Computed values

We ran r2SCAN with HSE06 band edges on Ir on Ta's site in Aurivillius-phase SrBi2Ta2O9 (Cmc21) (remark: spin-orbit coupling matters here, and is left out; a charge may not be stable; less sure for a partly filled d or f shell; the carriers may be the host's own; the host's gap is unsure) and found that its (4+/3+) transition level above the valence band is 0.41 eV and its (4+/3+) transition level below the conduction band is 3.35 eV.

When the Ti(CH3O)2F2···CH3OH precursor complex on the gas-phase protolysis pathway to Ti(CH3O)3F + HF (singlet) is calculated with ωB97X-D3(BJ), the Ti–F distance (bond broken in the reaction) is 1.81 Å, the Mayer bond order for the titanium–fluorine bond that undergoes cleavage in the reaction is 0.83, the H–O distance (bond broken in the reaction) is 0.97 Å, the Mayer bond order for the hydrogen–oxygen bond that undergoes cleavage in the reaction is 0.95, the distance between the Ti and O atoms that become bonded in the reaction is 2.26 Å and the Ti-O Mayer bond order (bond formed by the reaction) is 0.29.

We ran RPBE//r2SCAN+rVV10 on the reaction F* + H* → HF(g) (recombinative desorption) at the two atoms of one dimer (Si-F and Ge-H) on Si(001) 2x1 (rest of the surface covered with Cl) (2.36 nm² cell) (remark: not checked against measurements) and found that its reaction energy ΔE with the products at infinite separation is 2.19 eV, its E_adsorbed products − E_reactants, before desorption is 2.12 eV and its ΔE_des (gaseous product) is 0.07 eV.

We ran ωB97X-D3(BJ) on gaseous Ni(EtCp)Cl and found that its net dipole moment is 4.10 D.

We ran HSE06 on C on In's site in InAl3As4 (P-43m) (an ordered alloy, with the pure elements as reservoirs) (remark: not checked against measurements) and found that its formation energy with the Fermi level at midgap is 4.94 eV, its equilibrium charge state for a mid-gap Fermi level is 1 e, its formation energy at the VBM for charge state +1 is 3.86 eV, its formation energy at the VBM for charge state 0 is 5.29 eV and its formation energy at the VBM for charge state -1 is 7.04 eV.

When Fe on Ga's site next to interstitial Be in wurtzite GaN (P63mc) (charge +1, Cs symmetry, atom: the defect's Be, with 3 N, 1 Fe and 3 Ga as neighbours) is calculated with r2SCAN, the maximum eigenvalue of the atom's 3×3 on-site Hessian block (all other atoms frozen) is 21.7 eV/Å², the middle eigenvalue of the on-site force-constant matrix with all other atoms held fixed is 12.3 eV/Å² and the self-force constant along the softest principal axis with the rest of the lattice frozen is 7.62 eV/Å².

When a Si atom (bonded to 3 Si at 2.34 to 2.37 Å; 2.2 Å from the defect's centre; 3.3 Å into the Si from the interface) at a Si vacancy (charge 0; 2.1 Å into the Si from the interface) in a stack of SiO2/Si(001) under 1.5% biaxial compressive strain is calculated with PBEsol ΔSCF on HSE06 geometries (remark: atoms' shifts narrowly missed their lab check; one small model of the interface; the frozen core made Si's shifts 12% too large in test molecules), the Si 2p core-level shift relative to the mean binding energy inside defect-free Si is -0.69 eV, the Si 2p core-level shift in the initial-state approximation, relative to the average for atoms inside the silicon in the absence of the defect is -0.63 eV and the final-state component of the Si 2p CLS (vs. defect-free Si interior average) is -0.06 eV.

When an unsupported nanowire of diameter 0.86 nm with its axis along [0001], made of Cu2Al3 (P-3m1) (20 atoms per repeat, as Al12Cu8) is calculated with RPBE on rescaled r2SCAN geometries, the density of states at the Fermi level is 0.222 states/(eV atom).

When a gain peak (mostly the symmetric C-H stretch of CH3 bonded to C) in the infrared difference spectrum (after less before, reacting groups only, field normal to the surface, 20 cm-1 line width) of the step ZnEt2 → ZnEt* + Et* on pristine Mo(110) slab (1.1 nm² cell) is calculated with r2SCAN+rVV10 (remark: such values missed their lab check in r2SCAN+rVV10; the product may have lower forms), the ν̃_harm is 2964 cm⁻¹.

We ran RPBE ΔSCF on r2SCAN+rVV10 geometries on a Cl atom (bonded to Mo, and to Pd of the surface; one of 2 alike) of intact adsorbed MoO2Cl2 on pristine palladium (111) substrate (coverage 0.95 per nm²) (remark: its lab check passed, but had no case like this; at best metastable, as a reacted form is lower) and found that its Cl 2p3/2 core-level binding energy (CLBE, Fermi-level reference, aligned to one measured peak) is 198.23 eV.

We ran transition-state theory on r2SCAN+rVV10 with PBEsol's prefactor on a single Ta adatom at a close-packed step of V(110) (remark: this method missed its lab check on barriers; the adatom is metastable, as it's lower once it enters or rearranges the surface) and found that its Γ_hop per path for step descent at 25 °C is 2.9e-23 s⁻¹, its Γ_hop per path for step descent at 100 °C is 2.7e-16 s⁻¹, its Γ_hop per path for step descent at 250 °C is 2.5e-08 s⁻¹ and its Γ_hop per path for step descent at 400 °C is 0.00063 s⁻¹.

When monolayer MgCl2 on monolayer SnS2 in antiparallel AbC AcB stacking (sites lettered from the bottom, anions in capitals, strained to a common lattice) is calculated with r2SCAN+rVV10 (remark: not checked against measurements), the Ev relative to the top-surface vacuum level (maximum at k = 0.28 × ΓM from Γ) is -7.010 eV, the proportion of the valence-band-edge state localised in layer 1 from the bottom is 100 %, the proportion of the valence-band-edge state localised in layer 2 from the bottom is 0.00 %, the conduction band edge at M with respect to the vacuum level above the slab is -5.058 eV, the layer-projected weight of the conduction band minimum (CBM) on layer 1 from the bottom is 99 % and the layer-projected weight of the conduction band minimum (CBM) on layer 2 from the bottom is 1 %.

We ran r2SCAN+rVV10//rev-vdW-DF2 on atomic F adsorbed on Al-terminated γ-TiAl(110) precovered with 17.5 Al per nm² (1.37 nm² cell) (remark: the same calculation in rev-vdW-DF2 missed its lab check on clean surfaces; the slab's lower magnetic state isn't used) and found that its binding energy to the surface (negative if bound) is -5.53 eV and its ΔΔE_ads vs. clean surface (positive = weaker binding) is -0.36 eV.

We ran r2SCAN+rVV10 on a B atom (bonded to 3 Cl, and to O of the surface) of intact adsorbed BCl3 on AlN(10-10) with coadsorbed OH and H, one on each first-layer Al and N atom, respectively (coverage 1.08 per nm²) (remark: the surface is metastable, as it has a lower form; a bond of the surface opens) and found that its smallest bond length d(B–Cl) is 1.89 Å, its longest B–Cl bond length is 1.92 Å, its B–O bond length to the surface is 1.37 Å and its z − z(top heavy atom of the adsorbate-free surface) is 1.2 Å.

We ran r2SCAN on HSE06 geometries on silicon on a lattice site next to interstitial carbon (Si_C–C_i) in diamond (C) (charge +1, spin 1/2, about Cs symmetry, nucleus: C with 4 C at 1.36 to 1.54 Å, 2.31 Å from the atom with the most spin) and found that its Voronoi spin population of the atom is 0.022 electrons.

We ran HSE06 on r2SCAN geometries on a Zn atom (bonded to 4 O; 4.00 Å from the defect) at an O vacancy (charge +2; the missing O was bonded to 2 Ga and 1 Zn; nearest metals Ga at 1.9 Å, Zn at 2.6 Å, Ga at 2.6 Å, Ga at 3.3 Å and Zn at 3.4 Å) in amorphous In-Ga-Zn oxide (In:Ga:Zn = 1:3:2) (remark: such values missed their lab check; a learned potential made the glass) and found that its C_Q (e²qQ/h) of ⁶⁷Zn is 27.8 MHz.

We ran r2SCAN+rVV10 on one CO2 molecule on free-standing monolayer 1H-MoS2 with a hole of one ring (three Mo and three S columns) (chemisorbed) (remark: one such state, which may not be the lowest) and found that its center-of-mass height h_COM measured from the sheet midplane is 0.02 Å, its lateral distance of the center of mass from the defect center is 1.52 Å, its tilt angle θ between the molecular axis and the 2D sheet's normal is 90 °, its Bader net charge Q_mol on the molecule is -1.05 e, its closest O(molecule)···Mo(sheet) contact is 1.97 Å and its closest C(molecule)···S(sheet) contact is 1.89 Å.

When the reaction of Al(NH2)2Cl with NH3 to form Al(NH2)3 and HCl in the gas phase is calculated with collision-limit rate theory on PW6B95-D3(BJ)//ωB97X-D3(BJ) (remark: the same calculation in ωB97M-V missed its lab check on rates; no saddle was found, and the real rate may be far lower), the log10 rate constant (upper bound, cm3 molecule-1 s-1, 100 °C, high-P limit) is -21.0, the log10 rate constant (upper bound, cm3 molecule-1 s-1, 200 °C, high-P limit) is -18.5, the log10 rate constant (upper bound, cm3 molecule-1 s-1, 300 °C, high-P limit) is -16.9 and the log10 rate constant (upper bound, cm3 molecule-1 s-1, 400 °C, high-P limit) is -15.7.

When SiGe (F-43m) with Be on 6.25% of the Si sites (1.5×10²¹ cm⁻³) (ordered alloy, periodic array of neutral dopants, at the undoped r2SCAN lattice, no spin-orbit coupling) is calculated with r2SCAN (remark: the same calculation in HSE06 missed its lab check), the calculated change in Eg on adding as many holes to the undoped host in jellium is 0.064 eV, the m*h,opt of the undoped host at matched carrier density with jellium compensation is 0.394 m_0 and the unscreened intraband plasma energy ħω_p of the undoped host cell charged with an equal number of holes in jellium is 3.20 eV.

When a Mo atom (bonded to 2 O and 2 Cl, and to O of the surface) of intact adsorbed MoO2Cl2 on hydroxyl-covered anatase TiO2(001) with a terminal OH density of 4.7 × 10¹⁴ cm⁻² (coverage 0.78 per nm²) is calculated with r2SCAN ΔSCF on r2SCAN+rVV10 geometries (remark: not checked against measurements; the real surface's full reconstruction is left out; less sure for a transition metal in a compound), the initial-state effect on the Mo 3d5/2 XPS shift from Mo bound to 2 O and 2 Cl in the free MoO2Cl2 molecule is 0.67 eV.

When boron substituting for silicon next to zirconium substituting for silicon (B_Si–Zr_Si) in α-quartz SiO2 (charge 0, spin 1/2, about C1 symmetry, nucleus: Zr with 5 O at 1.91 to 2.84 Å, part of the defect, 2.06 Å from the atom with the most spin) is calculated with DD-PBE0 on HSE06 geometries, the ⁹¹Zr nuclear quadrupole coupling constant (NQCC) is 34.2 MHz and the Voronoi spin population of the atom is 0.001 electrons.

We ran LDA on r2SCAN+rVV10 geometries on a vacuum-separated Hf0.5Zr0.5O2 (001) slab containing 6 cation layers and constructed from the monoclinic structure (space group P21/c) (Hf and Zr in alternate planes, 2×1 cell, bare, doped with 2 In for Hf and 1 O vacancy per 53 Å² cell, dopants in the second cation layer at the face with the lower vacuum level before doping) (remark: the same calculation in r2SCAN+rVV10 missed its lab check; includes a lasting rearrangement of the host) and found that its ΔE_seg(In) relative to the middle of the film, < 0 if favorable is -0.204 eV per In.

We ran r2SCAN molecular dynamics on a struck N lattice atom in Si2N2O (sinoite structure, axes c < b < a, bonded to 3 Si, 200-atom cell at 0 K, kicked along [0.24 -0.08 -1], 35° from pointing at a bonded neighbour, on a line that passes 1.0 Å from the Si atom 1.4 Å ahead, one trajectory after a recoil of 20.6 eV) and found that its PE at 2.67 fs, referenced to the perfect lattice is 3.56 eV, its PE at 4.02 fs, referenced to the perfect lattice is 7.17 eV, its PE at 5.46 fs, referenced to the perfect lattice is 8.82 eV, its PE at 7.99 fs, referenced to the perfect lattice is 7.07 eV, its PE at 11.83 fs, referenced to the perfect lattice is 9.30 eV and its PE at 17.1 fs, referenced to the perfect lattice is 13.27 eV.

When selenium substituting for phosphorus (Se_P) in ordered In0.5Al0.5P (P-4m2) (with the pure elements as reservoirs) is calculated with rev-vdW-DF2 with HSE06 band edges (remark: not checked against measurements), the formation energy with the Fermi level at midgap is -0.16 eV and the equilibrium charge state for a mid-gap Fermi level is 1 e.